Computed values

| Formula | Symmetry | Theory | Remark | Result | observed |
|---|---|---|---|---|---|
| ZrNi2P2 | I4/mmm | r²SCAN | - | total magnetic moment per atom 0.00 μB per atom | - |
| β-Si3N4 | - | a calculation of effective masses (r2SCAN on HSE06's structure, without spin-orbit coupling) | - | lowest hole effective mass in any crystal direction 0.91 m_0; mh* along the heaviest direction 1.83 m_0; VB1–VB2 splitting at the VBM 1.18 eV; r2SCAN minimum direct CB1–CB2 splitting near the CBM 0.21 eV; minimum energy spacing between the highest and second-highest valence bands near the band edge 0.53 eV | - |
| CdSiAs2 | Pna21 | r2SCAN+rVV10 | - | cell volume per atom 23.7 Å³ per atom | - |
| RbNaSO4 | I-4 | r2SCAN+rVV10 | - | E_f -1.98 eV per atom | - |
| Bi2Cu2HgS5 | R3m | r2SCAN+rVV10 | - | E_f -0.30 eV per atom | - |
| K2PdBr6 | R-3 | r2SCAN+rVV10 | - | cell volume per atom 29.3 Å³ per atom | - |
| M-SmTaO4 | - | r²SCAN | without LO-TO splitting | top zone-centre optical mode 818 cm⁻¹ | - |
| Tl2GeSe3 | P-1 | r2SCAN+rVV10 | - | calculated density 6.86 g/cm^3; cohesive energy per atom 3.24 eV per atom | density 6.81 g/cm³ (triclinic, X-ray density) |
| Li3TaS4 | I-42m | r²SCAN | - | calculated density 3.15 g/cm^3; cohesive energy per atom 4.43 eV per atom | - |
| Sr2HgS3 | C2/m | HSE06 | - | E_f -1.61 eV per atom | - |
| CoSi3P4 | I-42m | a learned potential, Reuss's bound at 300 K, on a structure that the potential relaxed and DFT didn't | - | Reuss bulk modulus at 300 K from a machine-learning interatomic potential 110.7 GPa | - |
| double perovskite Cs2AgInF6 | Fm-3m | HSE06 | - | E_f -2.50 eV per atom | - |